the Na₃As(0001)/CaZn₂As₂(0001) heterojunction, coincidence cell 2 was studied in r2SCAN+rVV10 with HSE06 band edges, where its valence offset (film less substrate) equals -0.310 eV and its conduction offset (film less substrate) equals -0.807 eV.

I4/mmm Bi2O2Se(101) on P-3m1 MgI2(0001) was studied in r2SCAN+rVV10 with HSE06 band edges, where its valence offset (film less substrate) equals 2.03 eV and its conduction offset (film less substrate) equals -1.16 eV.

the Ca₄P₂O(001)/InGaAs₂(100) [zincblende (110)] heterojunction was studied in r2SCAN+rVV10 with HSE06 band edges, where its valence offset (film less substrate) equals -0.464 eV and its conduction offset (film less substrate) equals 1.01 eV.

the Sm₂O₂Se(011̄1)/KLaO₂(101̄4) heterojunction was studied in r2SCAN+rVV10 with HSE06 band edges (remark: 4f levels left out), where its valence offset (film less substrate) equals 1.15 eV and its conduction offset (film less substrate) equals -1.00 eV.

the Si₂CN₄(100)/CdTe(100) heterojunction was studied in r2SCAN+rVV10 with HSE06 band edges, where its valence offset (film less substrate) equals -1.94 eV and its conduction offset (film less substrate) equals 2.54 eV.

Within r2SCAN+rVV10 with HSE06 band edges, the Cr₂O₃(011̄2)/Fe₂O₃(011̄2) heterojunction, coincidence cell 2 is found to have a valence offset (film less substrate) of -0.180 eV and a conduction offset (film less substrate) of 0.921 eV.

Within r2SCAN+rVV10 with HSE06 band edges, the BiSe₂(100)/As₂Se₃(010) heterojunction is found to have a valence offset (film less substrate) of 0.288 eV and a conduction offset (film less substrate) of -0.732 eV.

the monoclinic Al₂O₃(100)/orthorhombic BaTiO₃(100) heterojunction was studied in r2SCAN+rVV10 with HSE06 band edges, where its valence offset (film less substrate) equals 0.101 eV and its conduction offset (film less substrate) equals 3.22 eV.

the K₃As(0001)/WSe₂(0001) heterojunction was studied in r2SCAN+rVV10 with HSE06 band edges, where its valence offset (film less substrate) equals 0.854 eV and its conduction offset (film less substrate) equals 0.167 eV.

Pnma Ca3SiO(001) on F-43m GaN(110) was studied in r2SCAN+rVV10 with HSE06 band edges, where its valence offset (film less substrate) equals 2.85 eV and its conduction offset (film less substrate) equals 0.404 eV.

the MgO₂H₂(0001)/ZnO(0001)A heterojunction, coincidence cell 2 was studied in r2SCAN+rVV10 with HSE06 band edges, where its valence offset (film less substrate) equals -1.54 eV and its conduction offset (film less substrate) equals 2.48 eV.

Within r2SCAN+rVV10 with HSE06 band edges, the Nd₂O₂Te(101)/CaSO₄(001) heterojunction, coincidence cell 3 (remark: 4f levels left out) is found to have a valence offset (film less substrate) of 4.65 eV and a conduction offset (film less substrate) of -1.39 eV.

the MgO(100)/Ba₂ZnO₃(001) heterojunction was studied in r2SCAN+rVV10 with HSE06 band edges, where its valence offset (film less substrate) equals -0.196 eV and its conduction offset (film less substrate) equals 2.03 eV.

Fm-3m GeTe(100) on P63/mmc WSe2(0001), fit 2 was studied in r2SCAN+rVV10 with HSE06 band edges, where its valence offset (film less substrate) equals 0.795 eV and its conduction offset (film less substrate) equals -0.339 eV.

Within r2SCAN+rVV10 with HSE06 band edges, the SiSe₂(010)/Sr₃Sn₂O₇(100) heterojunction, coincidence cell 2 is found to have a valence offset (film less substrate) of -0.422 eV and a conduction offset (film less substrate) of -1.90 eV.

the trigonal SiO₂(101̄0)/AgInSe₂(101) heterojunction was studied in r2SCAN+rVV10 with HSE06 band edges, where its valence offset (film less substrate) equals -3.46 eV and its conduction offset (film less substrate) equals 3.52 eV.

Within r2SCAN+rVV10 with HSE06 band edges, the SrBiO₃(011)/hexagonal MoTe₂(0001) heterojunction is found to have a valence offset (film less substrate) of 0.618 eV and a conduction offset (film less substrate) of 0.499 eV.

the Ca₄Sb₂O(001)/AgGaTe₂(101) heterojunction was studied in r2SCAN+rVV10 with HSE06 band edges, where its valence offset (film less substrate) equals 0.505 eV and its conduction offset (film less substrate) equals 0.810 eV.

the Bi₂Se₃(0001)/NdCuS₂(001) heterojunction was studied in r2SCAN+rVV10 with HSE06 band edges (remark: 4f levels left out), where its valence offset (film less substrate) equals 0.296 eV and its conduction offset (film less substrate) equals -1.55 eV.

Within r2SCAN+rVV10 with HSE06 band edges, the TiO₂(100) (P4₂/mnm)/Ca₄Al₆O₁₃(100) heterojunction is found to have a valence offset (film less substrate) of -0.799 eV and a conduction offset (film less substrate) of -3.02 eV.

Within r2SCAN+rVV10 with HSE06 band edges, Aem2 Bi2TeO5(100) on P63/mmc WS2(0001) is found to have a valence offset (film less substrate) of -0.588 eV and a conduction offset (film less substrate) of 0.995 eV.

Within r2SCAN+rVV10 with HSE06 band edges, R-3m NiBr2(0001) on P63mc ZnO(10-10) is found to have a valence offset (film less substrate) of -0.379 eV and a conduction offset (film less substrate) of 0.381 eV.

the hexagonal CdSe(101̄0)/Bi₂Se₃(0001) heterojunction was studied in r2SCAN+rVV10 with HSE06 band edges, where its valence offset (film less substrate) equals 0.128 eV and its conduction offset (film less substrate) equals 1.36 eV.

the RbLuS₂(0001)/GaAs(111)B heterojunction was studied in r2SCAN+rVV10 with HSE06 band edges, where its valence offset (film less substrate) equals -0.0503 eV and its conduction offset (film less substrate) equals 1.88 eV.

the BP(110)/NaF(100) heterojunction, coincidence cell 2 was studied in r2SCAN+rVV10 with HSE06 band edges, where its valence offset (film less substrate) equals 2.45 eV and its conduction offset (film less substrate) equals -4.44 eV.

the Sr₂Ge(100)/Zr₃GeO₈(001) heterojunction was studied in r2SCAN+rVV10 with HSE06 band edges, where its valence offset (film less substrate) equals 4.98 eV and its conduction offset (film less substrate) equals 0.0457 eV.

the NaBr(100)/RbDyS₂(0001) heterojunction was studied in r2SCAN+rVV10 with HSE06 band edges (remark: 4f levels left out), where its valence offset (film less substrate) equals -4.43 eV and its conduction offset (film less substrate) equals -2.23 eV.

Within r2SCAN+rVV10 with HSE06 band edges, the InP(110)/LaLuO₃(100) heterojunction is found to have a valence offset (film less substrate) of 2.12 eV and a conduction offset (film less substrate) of -3.05 eV.

the BeF₂(101̄1)/NaBr(100) heterojunction was studied in r2SCAN+rVV10 with HSE06 band edges, where its valence offset (film less substrate) equals -4.74 eV and its conduction offset (film less substrate) equals 0.984 eV.

the CaO(100)/CdCN₂(011̄2) heterojunction was studied in r2SCAN+rVV10 with HSE06 band edges, where its valence offset (film less substrate) equals -0.949 eV and its conduction offset (film less substrate) equals 0.766 eV.

the Ag₃AsSe₃(112̄0)/BaMg₂P₂(101̄1) heterojunction, coincidence cell 2 was studied in r2SCAN+rVV10 with HSE06 band edges, where its valence offset (film less substrate) equals 0.341 eV and its conduction offset (film less substrate) equals -0.0691 eV.

Within r2SCAN+rVV10 with HSE06 band edges, the AlInN₂(110) [wurtzite (10-10)]/Li₂O(111) heterojunction, coincidence cell 2 is found to have a valence offset (film less substrate) of 1.35 eV and a conduction offset (film less substrate) of -2.80 eV.